First-principles data

Y₃RhSi₃ (yttrium rhodium silicide) (P1̄) | SOGGA11 | electronic DOS in a window of about ±0.4 eV centered on the Fermi energy 0.580 states/eV per atom
Ca5 Ge3 H1 (I4/mcm), Vac(H)⁰, 36-atom host supercell | r2SCAN | electronic DOS in a window of about ±0.4 eV centered on the Fermi energy 0.469 states/eV per atom
ordered RuGe₀.₅Sn₀.₅ (P4/mmm), Sn(Ge)⁰, 32-atom host supercell | HSE06 | electronic DOS in a window of about ±0.4 eV centered on the Fermi energy 0.167 states/eV per atom
MgCu₅ intermetallic (P6/mmm) | HSE12s | electronic DOS in a window of about ±0.4 eV centered on the Fermi energy 0.263 states/eV per atom
ordered Hf₀.₅Ti₀.₅Se₂ (P2/m) | rev-vdW-DF2 | electronic DOS in a window of about ±0.4 eV centered on the Fermi energy 0.287 states/eV per atom | energy of mixing ΔE_mix (reference states: HfSe₂ and TiSe₂, both in space group P3̄m1) 16.59 meV/atom
ZrAgZnSn intermetallic (Pmmm) | BEEF-vdW | electronic DOS in a window of about ±0.4 eV centered on the Fermi energy 0.374 states/eV per atom
Pt₄Pd₃ intermetallic (Immm), Vac(Pd)⁰ (next to 6 Pd and 6 Pt), 35-atom host supercell | r²SCAN+SOC | electronic DOS in a window of about ±0.4 eV centered on the Fermi energy 1.428 states/eV per atom
Hf₂S (dihafnium sulfide) (P6₃/mmc) | r²SCAN+rVV10 | electronic DOS in a window of about ±0.4 eV centered on the Fermi energy 0.431 states/eV per atom
Zr₃Mo₃N₄ (zirconium molybdenum nitride) (R32) | LDA | electronic DOS in a window of about ±0.4 eV centered on the Fermi energy 0.516 states/eV per atom
MgAuP (magnesium gold phosphide) (P3m1) | HSE06 | electronic DOS in a window of about ±0.4 eV centered on the Fermi energy 0.161 states/eV per atom
C1 Hf4 N5 Zr2 (C2/m), Vac(Hf)⁰, 36-atom host supercell | r2SCAN | electronic DOS in a window of about ±0.4 eV centered on the Fermi energy 0.211 states/eV per atom
LaPd6Bi (P4/mmm), Ni substituting for Pd (next to 4 La and 8 Pd), 1 in 24 | PBEsol | electronic DOS in a window of about ±0.4 eV centered on the Fermi energy 0.382 states/eV per atom